First-principles data

At the DFT (PBEsol) level, Rb2AgSbCl6 in Fm-3m shows a ρ of 3.514 g cm⁻³, an average nearest-neighbor distance ⟨dNN⟩ of 2.842 Å, a lattice parameter a of 10.51 Å and an average distance between Rb and its 12 nearest neighbours of 3.714 Å.
At the DFT (PBEsol) level, rock-salt scandium(III) nitride shows a ρ of 4.377 g cm⁻³, an average nearest-neighbor distance ⟨dNN⟩ of 2.236 Å and an average distance between Sc and its 6 nearest neighbours of 2.236 Å. When it is measured, the density is 4.21 g/cm³ (cubic, theoretical (fully dense) density).
At the DFT (r2SCAN) level, TaNb3P3N in Pm shows a ρ of 8.009 g cm⁻³, an average nearest-neighbor distance ⟨dNN⟩ of 2.415 Å, a lattice parameter a of 5.627 Å, a unit-cell parameter b of 3.242 Å, a unit-cell edge length c of 6.440 Å and a conventional unit-cell parameter β of 90.11 degrees.
At the DFT (r2SCAN) level, BaCaHf2O6 in I-42m shows a ρ of 7.683 g cm⁻³, an average nearest-neighbor distance ⟨dNN⟩ of 2.185 Å, a lattice parameter a of 5.731 Å, a unit-cell edge length c of 8.296 Å and an average distance between Hf and its 6 nearest neighbours of 2.076 Å.
At the DFT (PBEsol) level, Ni3PdGe2Si2 in Pm shows a ρ of 7.621 g cm⁻³, an average nearest-neighbor distance ⟨dNN⟩ of 2.333 Å, a lattice parameter a of 5.338 Å, a unit-cell parameter b of 3.413 Å, a unit-cell edge length c of 5.788 Å and a conventional unit-cell parameter β of 90.07 degrees.
According to DFT (PBEsol), MgCdSi2As4 in I-4 has a ρ of 4.358 g cm⁻³, an average nearest-neighbor distance ⟨dNN⟩ of 2.425 Å, a lattice parameter a of 5.895 Å, a unit-cell edge length c of 10.80 Å, an average distance between Mg and its 4 nearest neighbours of 2.602 Å and an average distance between Cd and its 4 nearest neighbours of 2.635 Å.
According to DFT (PBE), HfZrSiGeO8 in I-4 has a ρ of 6.648 g cm⁻³, an average nearest-neighbor distance ⟨dNN⟩ of 1.808 Å, a lattice parameter a of 4.845 Å, a unit-cell edge length c of 10.61 Å, an average distance between Ge and its 4 nearest neighbours of 1.796 Å and an average distance between Si and its 4 nearest neighbours of 1.683 Å.
At the DFT (PBEsol) level, In6As3SbP2 in P31m shows a ρ of 5.395 g cm⁻³, an average nearest-neighbor distance ⟨dNN⟩ of 2.602 Å, a lattice parameter a of 7.436 Å, a unit-cell edge length c of 7.054 Å, an average distance between Sb and its 4 nearest neighbours of 2.805 Å and an average distance between P and its 4 nearest neighbours of 2.554 Å.
According to DFT (PBEsol), YCoNi3B in C222 has a ρ of 7.789 g cm⁻³, an average nearest-neighbor distance ⟨dNN⟩ of 2.215 Å, a lattice parameter a of 4.905 Å, a unit-cell parameter b of 8.496 Å, a unit-cell edge length c of 6.850 Å and an average distance between Ni and its 2 nearest neighbours of 2.160 Å.
At the DFT (PBEsol) level, Au9Cd3SnPb2 in R3 shows a ρ of 13.79 g cm⁻³, an average nearest-neighbor distance ⟨dNN⟩ of 2.782 Å, a lattice parameter a of 7.976 Å, a unit-cell edge length c of 17.34 Å, an average distance between Pb and its 11 nearest neighbours of 3.131 Å and an average distance between Sn and its 11 nearest neighbours of 3.094 Å.
At the DFT (PBE) level, Pb4Hf2ZrNbO12 in I4/mmm shows a ρ of 9.102 g cm⁻³, an average nearest-neighbor distance ⟨dNN⟩ of 2.222 Å, a lattice parameter a of 5.866 Å, a unit-cell edge length c of 16.56 Å, an average distance between Nb and its 6 nearest neighbours of 2.020 Å and an average distance between Zr and its 6 nearest neighbours of 2.111 Å.
According to DFT (PBE), RbK3Se2Br12 in P-4m2 has a ρ of 3.545 g cm⁻³, an average nearest-neighbor distance ⟨dNN⟩ of 2.864 Å, a lattice parameter a of 7.596 Å, a unit-cell edge length c of 10.71 Å, an average distance between K and its 12 nearest neighbours of 3.790 Å and an average distance between Rb and its 12 nearest neighbours of 3.813 Å.
At the DFT (PBE) level, Hf2TiMoSi8 in P2 shows a ρ of 6.700 g cm⁻³, an average nearest-neighbor distance ⟨dNN⟩ of 2.559 Å, a lattice parameter a of 6.062 Å, a unit-cell parameter b of 4.888 Å, a unit-cell edge length c of 6.072 Å and a conventional unit-cell parameter β of 92.10 degrees.
According to DFT (PBE), Ca2Pb3SnSb2 in P-4m2 has a ρ of 7.556 g cm⁻³, an average nearest-neighbor distance ⟨dNN⟩ of 3.422 Å, a lattice parameter a of 4.950 Å, a unit-cell edge length c of 9.543 Å, an average distance between Sn and its 12 nearest neighbours of 3.442 Å and an average distance between Sb and its 12 nearest neighbours of 3.459 Å.
According to DFT (PBE), In3GaAl4N8 in P1 has a ρ of 5.200 g cm⁻³, an average nearest-neighbor distance ⟨dNN⟩ of 1.960 Å, a lattice parameter a of 6.255 Å, a unit-cell parameter b of 6.323 Å, a unit-cell edge length c of 6.597 Å and an average distance between Ga and its 4 nearest neighbours of 2.001 Å.
According to DFT (PBEsol), Sr2CaMgF8 in I4/mmm has a ρ of 3.940 g cm⁻³, an average nearest-neighbor distance ⟨dNN⟩ of 2.293 Å, a lattice parameter a of 5.460 Å, a unit-cell edge length c of 11.07 Å, an average distance between Ca and its 8 nearest neighbours of 2.373 Å and an average distance between Mg and its 8 nearest neighbours of 2.251 Å.